Simulation summary

formula & symmetry & system & theory & remark & result \\
\hline
Ta$_2$Ni$_4$O$_9$ & P$\bar{3}$c1, trigonal & - & r²SCAN+U and HSE06 & - & electronic dielectric constant 4.55; ionic dielectric constant 8.71; refractive index n 2.13; birefringence 0.040; normal-incidence reflectance below the band gap 0.131; electronic polarizability α$_e$ 20.6 Å³ per formula unit \\
Sn$_2$Ag$_3$Ge$_3$P$_6$ & I$\bar{4}$3m, cubic & p-type carriers & r²SCAN with spin–orbit coupling & The undoped crystal's own electrons and holes change the coefficient by 10 μV/K or more up to 10¹⁸ per cm³ at 300 K, up to 10²⁰ at 600 K and up to 10²⁰ at 900 K, and the second set's often at heavier doping and lower temperature too. Those values, of which some even have their sign reversed, hang on the gap, and on giving electrons and holes the same relaxation time. r2SCAN usually makes a gap too narrow. HSE06 gives these bands a gap of 0.49 eV & Seebeck coefficient S at T = 900 K and doping concentration 1e+18 cm⁻³ -66 μV/K; Seebeck coefficient S at T = 900 K and doping concentration 1e+19 cm⁻³ -35 μV/K; Seebeck coefficient S at T = 900 K and doping concentration 1e+20 cm⁻³ 171 μV/K; Seebeck coefficient S at T = 900 K and doping concentration 1e+21 cm⁻³ 78 μV/K \\
CdAg$_2$GeS$_4$ & Pna2$_1$, orthorhombic & - & r2SCAN meta-GGA & - & mean longitudinal optical phonon energy 31 meV \\
Na2ZnSi2O6 & Fdd2 & at 300 K & r2SCAN meta-GGA & - & cutoff frequency for 50% of the phonon heat transport 53 cm^-1; cutoff frequency for 90% of the phonon heat transport 284 cm^-1 \\
ordered MgTe$_{0.8}$S$_{0.2}$ & I$\bar{4}$m2, tetragonal & n-type carriers & r²SCAN with spin–orbit coupling & - & Seebeck coefficient S at T = 300 K and doping concentration 1e+18 cm⁻³ -333 μV/K; Seebeck coefficient S at T = 300 K and doping concentration 1e+19 cm⁻³ -153 μV/K; Seebeck coefficient S at T = 300 K and doping concentration 1e+20 cm⁻³ -46 μV/K \\
W$_2$AlFeO$_8$ & P$\bar{1}$, triclinic & - & r²SCAN+U and HSE06 & - & wavenumber of the most intense infrared band 603 cm^-1; infrared intensity I$_{IR}$ of the strongest IR-active phonon 1843 km/mol; total infrared intensity 14780 km/mol; frequency of the highest polar LO mode 846 cm^-1 \\
Sr6YAl(BO3)6 & R-3 & holes & HSE06 with spin–orbit coupling & The holes are so heavy that they may hop rather than move in bands, which the calculation assumes & Seebeck coefficient S at T = 900 K and doping concentration 1e+18 cm⁻³ 870 μV/K; Seebeck coefficient S at T = 900 K and doping concentration 1e+19 cm⁻³ 672 μV/K; Seebeck coefficient S at T = 900 K and doping concentration 1e+20 cm⁻³ 473 μV/K; Seebeck coefficient S at T = 900 K and doping concentration 1e+21 cm⁻³ 274 μV/K \\
Li$_3$VO$_4$·8H$_2$O & P1, triclinic & - & r²SCAN and r²SCAN+rVV10 & signs depend on the cell's orientation & ionic contribution to the electro-optic coefficient r$_{32}$ -1.28 pm/V; ionic contribution to the electro-optic coefficient r$_{43}$ -1.12 pm/V; ionic contribution to the electro-optic coefficient r$_{11}$ -1.13 pm/V; ionic contribution to the electro-optic coefficient r$_{22}$ 1.02 pm/V; ionic contribution to the electro-optic coefficient r$_{62}$ 1.09 pm/V; ionic contribution to the electro-optic coefficient r$_{21}$ 0.88 pm/V \\